Relaxed structures from a DFT study of Sc on Ga's site at the threading edge (a-type) dislocation in GaN (P63mc)

They can include metastable forms and reference structures, such as a clean host or a free molecule. Learned potentials proposed many of the starting structures, and made any amorphous part.

The defect in the dipole's cell (Ga339N340Sc), relaxed in r2SCAN:
680
Lattice="27.1054 0 -0.0001 1.511 27.6512 -0.0001 0 0 10.3674" pbc="T T T"
Ga 12.816 1.775 -0.001
Ga 26.249 1.756 -0.001
Ga 2.555 1.935 -0.001
Ga 9.425 1.948 -0.001
Ga 4.122 4.734 0
Ga 7.865 4.753 0.001
Ga 17.974 9.809 0.003
Ga 21.074 9.774 0.002
Ga 24.166 9.85 0.002
Ga 14.911 9.945 0.002
Ga 27.197 10.042 0.001
Ga 11.894 10.129 0.002
Ga 19.519 12.545 0.004
Ga 22.581 12.563 0.003
Ga 16.497 12.696 0.003
Ga 25.593 12.758 0.001
Ga 13.498 12.891 0.003
Ga 10.525 13.123 0.001
Ga 4.452 13.265 -0.001
Ga 7.514 13.286 0
Ga 21.04 15.254 0.003
Ga 18.055 15.43 0.004
Ga 24.031 15.451 0.001
Ga 15.069 15.651 0.006
Ga 26.985 15.765 -0.001
Ga 12.077 15.861 0.003
Ga 2.897 15.973 0.002
Ga 9.045 16.014 0.003
Ga 5.969 16.056 0.002
Ga 19.672 18.104 0.005
Ga 22.454 18.076 0.003
Ga 16.699 18.392 0.009
Ga 25.342 18.474 0.002
Ga 13.689 18.601 0.004
Ga 1.277 18.684 0.003
Ga 10.617 18.747 0.004
Ga 4.378 18.797 0.002
Ga 7.504 18.816 0.003
Ga 15.529 21.276 0.002
Ga 2.657 21.491 -0.001
Ga 9.108 21.544 0.001
Ga 12.317 21.45 0.002
Ga 5.889 21.559 0
Ga 21.039 23.738 0.001
Ga 17.525 23.931 0.004
Ga 24.547 23.917 0.002
Ga 14.141 24.079 0
Ga 27.949 24.103 -0.001
Ga 10.805 24.23 0
Ga 7.504 24.287 -0.001
Ga 22.73 26.511 -0.001
Ga 15.932 26.675 0.002
Ga 26.142 26.668 0
Ga 2.442 26.844 0
Ga 12.551 26.841 0
Ga 9.174 26.994 -0.001
N 17.977 9.817 1.948
N 21.077 9.78 1.946
N 24.171 9.858 1.945
N 14.906 9.956 1.949
N 11.877 10.145 1.947
N 27.212 10.053 1.943
N 3.035 10.376 1.924
N 8.942 10.419 1.925
N 5.988 10.65 1.901
N 19.526 12.562 1.939
N 22.573 12.582 1.938
N 16.503 12.707 1.944
N 25.583 12.773 1.94
N 13.507 12.914 1.947
N 1.436 13.067 1.937
N 10.532 13.136 1.94
N 4.438 13.294 1.93
N 7.526 13.315 1.931
N 21.037 15.294 1.923
N 18.047 15.432 1.936
N 24.025 15.468 1.932
N 15.08 15.681 1.949
N 26.975 15.782 1.94
N 12.085 15.879 1.945
N 2.886 15.991 1.94
N 9.056 16.032 1.942
N 5.969 16.07 1.941
N 19.572 18.116 1.918
N 22.49 18.123 1.913
N 25.367 18.496 1.938
N 13.679 18.62 1.947
N 1.287 18.696 1.943
N 4.383 18.803 1.946
N 7.508 18.823 1.947
N 10.619 18.758 1.948
N 23.468 21.172 1.928
N 26.582 21.343 1.948
N 19.522 1.534 1.963
N 16.191 1.591 1.965
N 22.86 1.579 1.964
N 12.815 1.75 1.965
N 26.251 1.728 1.963
N 2.56 1.911 1.966
N 9.42 1.927 1.967
N 5.994 2.088 1.974
N 17.881 4.281 1.96
N 21.165 4.267 1.959
N 24.474 4.337 1.96
N 14.585 4.373 1.961
N 0.731 4.495 1.963
N 11.24 4.537 1.964
N 4.168 4.707 1.972
N 7.817 4.727 1.973
N 19.524 7.011 1.954
N 22.734 7.032 1.954
N 16.322 7.076 1.955
N 25.956 7.145 1.954
N 13.12 7.214 1.956
N 2.093 7.36 1.952
N 9.891 7.413 1.954
N 5.211 7.796 1.952
N 6.78 7.807 1.952
N 16.685 18.437 1.951
N 18.571 21.155 1.981
N 15.479 21.299 1.957
N 2.679 21.485 1.951
N 9.108 21.54 1.954
N 12.306 21.45 1.955
N 5.896 21.553 1.953
N 21.032 23.646 1.981
N 17.507 23.893 1.971
N 24.559 23.901 1.966
N 14.131 24.065 1.961
N 27.956 24.083 1.96
N 4.197 24.225 1.96
N 10.804 24.213 1.961
N 7.505 24.271 1.96
N 19.35 26.465 1.967
N 22.719 26.467 1.97
N 15.935 26.643 1.966
N 26.142 26.639 1.964
N 2.442 26.815 1.963
N 12.551 26.817 1.964
N 5.83 26.969 1.966
N 9.178 26.97 1.966
Ga 19.912 19.946 2.514
Ga 22.142 19.95 2.494
Ga 17.85 0.677 2.59
Ga 21.195 0.677 2.591
Ga 14.469 0.832 2.593
Ga 24.586 0.826 2.592
Ga 0.888 1.002 2.593
Ga 11.083 1.006 2.593
Ga 4.307 1.172 2.591
Ga 7.679 1.174 2.591
Ga 16.216 3.44 2.591
Ga 19.52 3.383 2.591
Ga 22.832 3.426 2.591
Ga 12.879 3.591 2.592
Ga 26.186 3.566 2.592
Ga 2.483 3.751 2.596
Ga 9.497 3.77 2.596
Ga 5.994 3.967 2.597
Ga 17.908 6.124 2.593
Ga 21.135 6.109 2.592
Ga 14.685 6.218 2.592
Ga 24.374 6.178 2.592
Ga 0.529 6.332 2.591
Ga 11.448 6.379 2.591
Ga 3.819 6.531 2.592
Ga 8.174 6.553 2.594
Ga 19.519 8.849 2.595
Ga 16.401 8.917 2.596
Ga 22.65 8.869 2.595
Ga 25.758 8.98 2.596
Ga 13.323 9.058 2.597
Ga 1.701 9.185 2.597
Ga 10.29 9.246 2.598
Ga 4.611 9.553 2.59
Ga 7.378 9.57 2.59
Ga 17.979 11.649 2.596
Ga 21.057 11.608 2.595
Ga 24.132 11.689 2.595
Ga 14.945 11.799 2.596
Ga 27.154 11.894 2.593
Ga 11.944 11.996 2.594
Ga 3.008 12.197 2.592
Ga 8.972 12.24 2.593
Ga 5.988 12.406 2.592
Ga 19.511 14.379 2.594
Ga 22.575 14.397 2.592
Ga 16.499 14.539 2.595
Ga 25.586 14.603 2.591
Ga 13.52 14.762 2.595
Ga 1.439 14.897 2.592
Ga 10.527 14.968 2.594
Ga 4.447 15.098 2.594
Ga 7.506 15.119 2.595
Ga 21.035 17.091 2.579
Ga 18.056 17.251 2.59
Ga 24.019 17.286 2.588
Ga 15.123 17.528 2.596
Ga 26.94 17.618 2.591
Ga 12.11 17.717 2.594
Ga 2.862 17.813 2.593
Ga 5.951 17.891 2.593
Ga 9.049 17.856 2.594
Ga 16.97 20.262 2.607
Ga 25.085 20.312 2.586
Ga 1.119 20.519 2.587
Ga 13.847 20.452 2.59
Ga 4.306 20.63 2.589
Ga 10.684 20.589 2.591
Ga 7.5 20.651 2.591
Ga 19.149 22.915 2.607
Ga 22.906 22.932 2.586
Ga 15.756 23.12 2.583
Ga 26.318 23.158 2.584
Ga 2.562 23.313 2.587
Ga 12.429 23.281 2.588
Ga 5.863 23.386 2.589
Ga 9.141 23.374 2.59
Ga 21.033 25.551 2.587
Ga 17.596 25.728 2.591
Ga 24.474 25.733 2.59
Ga 14.202 25.899 2.591
Ga 27.886 25.913 2.59
Ga 4.167 26.064 2.59
Ga 7.504 26.113 2.59
Ga 10.834 26.054 2.591
N 17.912 6.128 4.546
N 21.128 6.115 4.545
N 14.71 6.218 4.545
N 24.349 6.183 4.544
N 0.448 6.323 4.541
N 11.533 6.365 4.542
N 3.562 6.489 4.521
N 8.437 6.51 4.522
N 19.516 8.844 4.54
N 16.403 8.907 4.54
N 22.644 8.863 4.538
N 13.341 9.042 4.539
N 25.742 8.969 4.536
N 1.663 9.166 4.532
N 10.332 9.223 4.534
N 4.539 9.538 4.502
N 7.453 9.555 4.503
N 17.968 11.632 4.535
N 21.056 11.595 4.534
N 24.14 11.673 4.532
N 14.938 11.783 4.538
N 27.16 11.879 4.533
N 11.941 11.976 4.538
N 3.005 12.191 4.523
N 8.978 12.234 4.525
N 5.989 12.37 4.512
N 19.499 14.35 4.526
N 22.588 14.37 4.523
N 16.494 14.527 4.534
N 25.593 14.593 4.529
N 13.514 14.743 4.539
N 1.446 14.887 4.531
N 10.521 14.957 4.535
N 4.453 15.081 4.528
N 7.499 15.103 4.529
N 21.036 17.014 4.495
N 18.085 17.246 4.521
N 23.996 17.284 4.515
N 15.141 17.513 4.541
N 26.924 17.609 4.534
N 12.115 17.707 4.541
N 2.857 17.805 4.536
N 9.046 17.847 4.539
N 5.948 17.884 4.537
N 24.939 20.303 4.542
N 13.895 20.449 4.549
N 28.179 20.52 4.545
N 4.293 20.634 4.545
N 10.697 20.589 4.547
N 7.499 20.655 4.546
N 17.846 0.701 4.558
N 21.197 0.703 4.558
N 14.469 0.855 4.556
N 24.586 0.854 4.555
N 0.887 1.03 4.557
N 11.084 1.03 4.558
N 4.312 1.205 4.561
N 7.674 1.205 4.562
N 19.519 3.399 4.552
N 22.83 3.445 4.552
N 16.217 3.456 4.553
N 12.887 3.605 4.553
N 26.178 3.586 4.552
N 2.47 3.766 4.56
N 9.511 3.781 4.561
N 5.995 4.027 4.573
N 20.248 19.863 4.564
N 21.819 19.868 4.554
N 17.123 20.249 4.571
N 19.205 22.945 4.583
N 22.862 22.959 4.559
N 15.778 23.131 4.554
N 26.298 23.171 4.553
N 2.554 23.331 4.551
N 12.436 23.294 4.554
N 5.861 23.401 4.551
N 9.142 23.387 4.552
N 21.033 25.585 4.564
N 17.602 25.748 4.558
N 24.469 25.757 4.557
N 14.205 25.921 4.557
N 27.883 25.941 4.555
N 4.169 26.092 4.556
N 7.504 26.135 4.555
N 10.831 26.078 4.557
Ga 4.885 7.714 5.086
Ga 7.111 7.73 5.088
Ga 16.188 1.615 5.182
Ga 19.521 1.556 5.182
Ga 22.861 1.606 5.182
Ga 12.817 1.772 5.183
Ga 26.248 1.755 5.183
Ga 2.555 1.935 5.183
Ga 9.425 1.947 5.183
Ga 5.994 2.121 5.18
Ga 17.881 4.294 5.181
Ga 21.163 4.282 5.181
Ga 14.591 4.387 5.18
Ga 24.466 4.355 5.18
Ga 0.711 4.509 5.178
Ga 11.261 4.546 5.178
Ga 4.121 4.734 5.184
Ga 7.866 4.753 5.185
Ga 19.522 7.015 5.183
Ga 22.72 7.037 5.182
Ga 16.334 7.077 5.182
Ga 25.911 7.146 5.18
Ga 13.166 7.211 5.18
Ga 1.946 7.351 5.179
Ga 10.042 7.401 5.18
Ga 17.973 9.809 5.186
Ga 21.074 9.774 5.186
Ga 14.91 9.945 5.186
Ga 24.166 9.851 5.186
Ga 27.196 10.044 5.184
Ga 11.895 10.13 5.185
Ga 3.013 10.375 5.179
Ga 8.968 10.416 5.18
Ga 5.99 10.574 5.168
Ga 19.519 12.545 5.188
Ga 22.58 12.565 5.187
Ga 16.496 12.695 5.187
Ga 25.59 12.763 5.184
Ga 13.5 12.895 5.186
Ga 1.445 13.057 5.183
Ga 10.526 13.124 5.185
Ga 4.452 13.266 5.183
Ga 7.514 13.286 5.184
Ga 21.039 15.257 5.186
Ga 18.053 15.425 5.188
Ga 24.022 15.462 5.183
Ga 15.076 15.662 5.187
Ga 26.982 15.767 5.184
Ga 12.079 15.863 5.188
Ga 2.896 15.974 5.185
Ga 9.046 16.015 5.187
Ga 5.968 16.056 5.185
Ga 19.648 18.095 5.187
Ga 22.42 18.106 5.177
Ga 16.728 18.409 5.191
Ga 25.33 18.477 5.187
Ga 13.697 18.605 5.191
Ga 1.271 18.684 5.186
Ga 10.621 18.747 5.188
Ga 4.377 18.796 5.186
Ga 7.505 18.816 5.187
Ga 18.84 21.118 5.205
Ga 23.215 21.136 5.18
Ga 15.563 21.29 5.184
Ga 26.502 21.334 5.179
Ga 12.333 21.449 5.184
Ga 2.654 21.49 5.182
Ga 9.114 21.543 5.184
Ga 5.89 21.559 5.184
Ga 21.038 23.706 5.186
Ga 17.517 23.905 5.186
Ga 24.546 23.916 5.186
Ga 14.141 24.079 5.184
Ga 27.948 24.102 5.182
Ga 4.196 24.244 5.182
Ga 10.806 24.228 5.184
Ga 7.504 24.286 5.183
Ga 19.346 26.496 5.183
Ga 22.722 26.5 5.18
Ga 15.937 26.667 5.184
Ga 26.14 26.667 5.184
Ga 2.442 26.843 5.183
Ga 12.552 26.84 5.184
Ga 5.833 26.994 5.182
Ga 9.174 26.993 5.183
N 19.522 1.534 7.147
N 16.191 1.591 7.148
N 22.86 1.579 7.147
N 26.251 1.728 7.147
N 12.815 1.75 7.148
N 17.881 4.281 7.143
N 21.165 4.267 7.143
N 24.474 4.337 7.144
N 14.585 4.373 7.145
N 0.731 4.495 7.146
N 11.24 4.537 7.148
N 19.524 7.011 7.138
N 22.734 7.032 7.138
N 16.322 7.076 7.139
N 25.956 7.144 7.138
N 13.12 7.214 7.14
N 2.093 7.36 7.136
N 9.891 7.413 7.138
N 5.211 7.796 7.135
N 6.78 7.807 7.136
N 17.977 9.817 7.131
N 21.077 9.78 7.13
N 24.171 9.858 7.129
N 14.906 9.956 7.133
N 11.877 10.145 7.13
N 27.212 10.052 7.127
N 3.035 10.376 7.108
N 8.942 10.419 7.109
N 5.988 10.65 7.085
N 19.526 12.562 7.123
N 22.574 12.58 7.121
N 16.503 12.707 7.128
N 25.584 12.771 7.122
N 13.507 12.913 7.13
N 1.436 13.067 7.121
N 10.532 13.136 7.124
N 4.438 13.294 7.114
N 7.526 13.315 7.115
N 21.038 15.292 7.107
N 18.049 15.434 7.122
N 24.027 15.464 7.114
N 15.08 15.679 7.129
N 26.976 15.782 7.124
N 12.086 15.879 7.129
N 2.887 15.991 7.123
N 9.056 16.032 7.126
N 5.969 16.07 7.124
N 19.578 18.116 7.105
N 22.497 18.108 7.086
N 16.687 18.424 7.122
N 25.369 18.496 7.122
N 13.681 18.62 7.133
N 1.288 18.696 7.126
N 4.383 18.803 7.129
N 7.508 18.823 7.131
N 10.619 18.758 7.131
N 23.477 21.176 7.109
N 15.475 21.304 7.13
N 26.587 21.344 7.129
N 2.68 21.486 7.134
N 9.109 21.54 7.137
N 12.306 21.45 7.136
N 5.897 21.553 7.136
N 17.502 23.897 7.147
N 14.133 24.065 7.147
N 27.957 24.083 7.143
N 4.198 24.225 7.143
N 10.805 24.213 7.145
N 7.505 24.271 7.144
N 15.935 26.644 7.148
N 26.143 26.639 7.148
N 2.443 26.816 7.147
N 12.551 26.817 7.148
N 5.83 26.969 7.149
N 9.178 26.97 7.15
N 2.56 1.911 7.15
N 9.42 1.927 7.151
N 5.994 2.088 7.157
N 4.168 4.707 7.155
N 7.817 4.727 7.157
N 18.585 21.162 7.169
N 21.044 23.651 7.158
N 24.56 23.902 7.15
N 19.351 26.464 7.155
N 22.72 26.469 7.151
Ga 19.949 19.945 7.655
Ga 22.18 19.927 7.674
Ga 17.85 0.678 7.774
Ga 21.196 0.679 7.774
Ga 14.468 0.833 7.776
Ga 24.587 0.826 7.775
Ga 0.888 1.002 7.777
Ga 11.082 1.006 7.777
Ga 4.307 1.172 7.774
Ga 7.679 1.174 7.774
Ga 16.216 3.441 7.775
Ga 19.52 3.383 7.775
Ga 22.832 3.426 7.775
Ga 12.879 3.591 7.776
Ga 26.186 3.566 7.775
Ga 2.483 3.751 7.78
Ga 9.497 3.77 7.78
Ga 5.994 3.967 7.78
Ga 17.908 6.124 7.776
Ga 21.135 6.109 7.776
Ga 14.685 6.218 7.776
Ga 24.374 6.178 7.775
Ga 0.53 6.332 7.774
Ga 11.448 6.379 7.775
Ga 3.819 6.531 7.776
Ga 8.174 6.553 7.777
Ga 19.519 8.849 7.779
Ga 16.401 8.917 7.78
Ga 22.65 8.869 7.779
Ga 25.758 8.98 7.779
Ga 13.323 9.058 7.78
Ga 1.702 9.185 7.78
Ga 10.29 9.246 7.781
Ga 4.611 9.552 7.774
Ga 7.378 9.57 7.773
Ga 17.979 11.649 7.78
Ga 21.057 11.608 7.779
Ga 24.132 11.688 7.778
Ga 14.945 11.8 7.78
Ga 27.154 11.893 7.776
Ga 11.944 11.996 7.778
Ga 3.008 12.197 7.776
Ga 8.972 12.24 7.777
Ga 5.988 12.406 7.776
Ga 19.512 14.377 7.778
Ga 22.576 14.396 7.775
Ga 16.499 14.54 7.779
Ga 25.588 14.6 7.774
Ga 13.52 14.761 7.778
Ga 1.44 14.897 7.775
Ga 10.527 14.968 7.778
Ga 4.447 15.098 7.778
Ga 7.506 15.119 7.778
Ga 21.041 17.087 7.762
Ga 18.06 17.252 7.78
Ga 24.026 17.278 7.768
Ga 15.122 17.522 7.78
Ga 26.943 17.617 7.775
Ga 12.11 17.717 7.778
Ga 2.864 17.813 7.777
Ga 5.952 17.891 7.777
Ga 9.049 17.856 7.778
Ga 16.943 20.242 7.769
Ga 25.095 20.313 7.769
Ga 1.122 20.519 7.77
Ga 13.844 20.454 7.774
Ga 4.307 20.63 7.773
Ga 10.684 20.589 7.774
Ga 7.501 20.651 7.774
Ga 22.912 22.931 7.776
Ga 19.168 22.968 7.765
Ga 15.758 23.12 7.772
Ga 26.32 23.158 7.768
Ga 2.562 23.313 7.771
Ga 12.429 23.281 7.772
Ga 5.863 23.386 7.773
Ga 9.141 23.374 7.773
Ga 21.04 25.557 7.773
Ga 17.593 25.73 7.775
Ga 24.475 25.734 7.773
Ga 14.202 25.899 7.775
Ga 27.886 25.914 7.774
Ga 4.167 26.064 7.774
Ga 7.504 26.113 7.774
Ga 10.834 26.054 7.774
N 17.847 0.706 9.741
N 21.203 0.712 9.741
N 14.466 0.861 9.739
N 24.587 0.855 9.739
N 0.887 1.031 9.74
N 11.083 1.03 9.741
N 4.312 1.206 9.745
N 7.674 1.206 9.745
N 19.52 3.401 9.736
N 22.831 3.448 9.735
N 16.217 3.458 9.736
N 12.886 3.607 9.737
N 26.178 3.586 9.736
N 2.47 3.766 9.744
N 9.511 3.781 9.745
N 17.912 6.129 9.73
N 21.128 6.116 9.729
N 14.71 6.218 9.729
N 24.35 6.184 9.728
N 0.448 6.323 9.724
N 11.533 6.366 9.726
N 3.562 6.489 9.705
N 8.437 6.51 9.706
N 19.516 8.844 9.723
N 16.403 8.907 9.723
N 22.644 8.863 9.722
N 13.341 9.042 9.722
N 25.742 8.968 9.719
N 1.664 9.165 9.715
N 10.332 9.222 9.718
N 4.539 9.537 9.685
N 7.453 9.554 9.686
N 17.969 11.633 9.719
N 21.056 11.595 9.718
N 24.141 11.672 9.716
N 14.939 11.783 9.721
N 27.162 11.876 9.716
N 11.939 11.973 9.721
N 3.006 12.191 9.707
N 8.977 12.233 9.709
N 5.989 12.37 9.696
N 19.5 14.351 9.709
N 22.591 14.368 9.707
N 16.496 14.529 9.718
N 25.601 14.586 9.712
N 13.508 14.736 9.722
N 1.449 14.886 9.714
N 10.519 14.955 9.718
N 4.454 15.081 9.712
N 7.499 15.102 9.713
N 21.049 17.013 9.681
N 18.093 17.259 9.711
N 24.021 17.265 9.696
N 15.123 17.49 9.724
N 26.934 17.606 9.717
N 12.108 17.703 9.724
N 2.861 17.804 9.719
N 9.044 17.846 9.722
N 5.948 17.884 9.721
N 21.913 19.818 9.7
N 16.998 20.19 9.711
N 24.962 20.301 9.724
N 13.862 20.449 9.733
N 28.186 20.52 9.728
N 4.294 20.634 9.728
N 10.686 20.589 9.73
N 7.496 20.655 9.729
N 22.865 22.954 9.747
N 15.782 23.126 9.744
N 19.235 23.07 9.719
N 26.301 23.171 9.737
N 2.555 23.331 9.735
N 12.434 23.295 9.737
N 5.86 23.402 9.734
N 9.141 23.388 9.735
N 21.053 25.613 9.748
N 17.592 25.768 9.742
N 24.472 25.759 9.741
N 14.204 25.922 9.74
N 27.884 25.941 9.738
N 4.169 26.092 9.739
N 7.504 26.135 9.739
N 10.83 26.08 9.74
N 5.995 4.027 9.757
N 20.415 19.892 9.785
Ga 4.885 7.713 10.27
Ga 7.111 7.729 10.271
Sc 18.848 21.093 10.281
Ga 16.187 1.617 10.366
Ga 19.523 1.559 10.365
Ga 22.864 1.61 10.366
Ga 5.994 2.122 10.364
Ga 17.882 4.295 10.365
Ga 21.163 4.283 10.365
Ga 14.591 4.388 10.364
Ga 24.467 4.356 10.364
Ga 0.711 4.509 10.361
Ga 11.261 4.547 10.361
Ga 19.522 7.015 10.366
Ga 22.72 7.037 10.365
Ga 16.334 7.077 10.366
Ga 25.912 7.146 10.363
Ga 13.166 7.211 10.363
Ga 1.947 7.351 10.363
Ga 10.041 7.401 10.364
Ga 3.013 10.374 10.363
Ga 8.968 10.415 10.364
Ga 5.99 10.574 10.351
Ga 1.446 13.056 10.366
Ga 23.244 21.126 10.362
Ga 26.512 21.335 10.365
Ga 4.196 24.245 10.366
Ga 19.349 26.502 10.363
Ga 5.833 26.995 10.366
